Calculated properties

According to DFT-PBEsol, monoclinic BaCaGeS4 in P21/m (-3% uniaxial strain along [100], other dimensions held) has a calculated smallest valence-to-conduction band gap at the same k-point of 2.472 eV. At the DFT-HSE06 level, triclinic C18H4I4N4S4 in P-1 (at 4 GPa) shows a calculated smallest valence-to-conduction band gap at the same k-point of 1.904 eV. At the GLLB-SC level, AlIn2Se3 in P1 (+3.6% uniaxial strain along [010]) shows a calculated smallest valence-to-conduction band gap at the same k-point of 1.624 eV. At the DFT-PBEsol level, tetragonal Nb2Co2GaAs in I-42d shows a calculated smallest valence-to-conduction band gap at the same k-point of 0.730 eV.